Formula, Space group, System, Theory, Remark, Result
CuAuCo₂, "P4/mmm, tetragonal", -, r²SCAN-L, -, density of states within about 0.2 eV of the Fermi level 0.733 states/eV per atom; mean Fermi velocity 3.256 10⁵ m/s; spin polarisation near the Fermi level -64.00 %; largest spin moment on one atom 1.846 μB
Ga₂NiRhLa, "I4̄m2, tetragonal", lattice fixed to that of SrRhNiGa₂, rSCAN, -, density of states within about 0.2 eV of the Fermi level 0.642 states/eV per atom
Al₃Ag₄, "Immm, orthorhombic", +1% equibiaxial strain in (001), HISS, -, "density of states within about 0.2 eV of the Fermi level 0.226 states/eV per atom; energy relative to the unstrained cell 1.451 meV/atom; mean in-plane stress, positive in tension 1.241 GPa"
W2Al, P-3m1, -, r²SCAN+rVV10, -, density of states within about 0.2 eV of the Fermi level 0.465 states/eV per atom; mean Fermi velocity 6.280 10⁵ m/s
IrRuSrSi₂, "I4̄m2, tetragonal", -, AM05, -, density of states within about 0.2 eV of the Fermi level 0.452 states/eV per atom
Ag₅Sr, "P6/mmm, hexagonal", -3% equibiaxial strain in (112̄0), optB88-vdW, -, "density of states within about 0.2 eV of the Fermi level 0.402 states/eV per atom; energy relative to the unstrained cell 12.14 meV/atom; mean in-plane stress, positive in tension -3.108 GPa"
Ru2PtGa4, I4/mmm, -, rev-vdW-DF2, -, density of states within about 0.2 eV of the Fermi level 0.455 states/eV per atom
HfIr3, Pm-3m, -, HSEsol, -, density of states within about 0.2 eV of the Fermi level 0.471 states/eV per atom; mean Fermi velocity 6.309 10⁵ m/s
Zr₂MoSe₃Te₃, "Cm, monoclinic", -, DFT (LDA), not the ground state, density of states within about 0.2 eV of the Fermi level 0.660 states/eV per atom; spin polarisation near the Fermi level 27.71 %; largest spin moment on one atom 0.939 μB
Pd₂Ba₂SiGe₅, "Amm2, orthorhombic", shear strain of +3.6% between the [010] and [100] directions, DFT (LDA), -, density of states within about 0.2 eV of the Fermi level 0.341 states/eV per atom; shear stress 1.360 GPa
ZrHfCa₂SbP₃, "Pm, monoclinic", -, hybrid DFT (HSE06), -, density of states within about 0.2 eV of the Fermi level 0.105 states/eV per atom
Zn₄MoZr, "F4̄3m, cubic", "+1% biaxial strain in (111), no Poisson relaxation", rMS-RPBEl, -, "density of states within about 0.2 eV of the Fermi level 0.469 states/eV per atom; energy relative to the unstrained cell 1.678 meV/atom; mean in-plane stress, positive in tension 3.064 GPa"
W₃Ti₂Ta, "P4/mmm, tetragonal", -, OFR2, -, density of states within about 0.2 eV of the Fermi level 1.395 states/eV per atom
Sc2CuAuC, P4/mmm, at 4 GPa, MS-PBEl, -, density of states within about 0.2 eV of the Fermi level 0.491 states/eV per atom
AuPdO₂, "R3̄m, rhombohedral", lattice fixed to that of PdGaO₂, DFT (PBEsol), -, "density of states within about 0.2 eV of the Fermi level 0.757 states/eV per atom; mean Fermi velocity 3.579 10⁵ m/s; Drude plasma energy (mean over directions) 5.769 eV; Drude plasma energy (in the basal plane) 5.198 eV; Drude plasma energy (along c) 6.769 eV; resistivity times mean free path, ρλ (mean over directions) 7.522 10⁻¹⁶ Ω m²"
Ir₇Ag, "P4/mmm, tetragonal", -1% equibiaxial strain in (110), DFT (r2SCAN), -, "density of states within about 0.2 eV of the Fermi level 0.836 states/eV per atom; energy relative to the unstrained cell 4.768 meV/atom; mean in-plane stress, positive in tension -5.410 GPa"